{"compound": "Rb2NaInP2", "space_group": "Ibam", "method": "r2SCAN+rVV10", "electron effective mass [m_e]": 0.20}
{"compound": "BaZn3(CO3)4", "space_group": "R32", "method": "r2SCAN", "electron effective mass [m_e]": 1.00}
{"compound": "SrNb2O6", "space_group": "C2/m", "method": "r2SCAN", "electron effective mass [m_e]": 1.30}
{"compound": "La8Ga2Ti2O19", "space_group": "Pm, No. 6", "method": "r2SCAN", "electron effective mass [m_e]": 2.90}
{"compound": "alpha-N2O4", "method": "r2SCAN+rVV10", "electron effective mass [m_e]": 9.50}
{"compound": "SrAgZn2F8", "space_group": "I-4", "method": "r2SCAN", "electron effective mass [m_e]": 7.60}
{"compound": "CoFeS2", "space_group": "Aem2, No. 39", "method": "r2SCAN+rVV10", "electron effective mass [m_e]": 4.20}
{"compound": "CuIn2AsS2", "space_group": "I-4m2", "method": "HSE06+SOC", "electron effective mass [m_e]": 0.10}
{"compound": "Zn2Sn2AsP3", "space_group": "C2, No. 5", "method": "r2SCAN", "electron effective mass [m_e]": 0.09}
{"compound": "Bi2ZnTiO6", "space_group": "Cm, No. 8", "method": "r2SCAN+rVV10", "electron effective mass [m_e]": 0.50}
{"compound": "CrPaTiO6", "space_group": "P-31c, No. 163", "method": "r2SCAN+U", "electron effective mass [m_e]": 3.00}
{"compound": "Tl2AgVBr6", "space_group": "P-1, No. 2", "method": "r2SCAN+U+rVV10", "electron effective mass [m_e]": 18.00}
{"compound": "RbCeHgSe3", "space_group": "Cmcm, No. 63", "method": "r2SCAN+rVV10", "electron effective mass [m_e]": 0.29}
{"compound": "TlHg2PuBr8", "space_group": "P-1, No. 2", "method": "r2SCAN+rVV10", "electron effective mass [m_e]": 32.00}
{"compound": "RbCdInCl6", "space_group": "P312", "method": "r2SCAN+rVV10", "electron effective mass [m_e]": 0.70}
{"compound": "PtS4F", "space_group": "P-1, No. 2", "method": "r2SCAN+rVV10", "electron effective mass [m_e]": 1.10}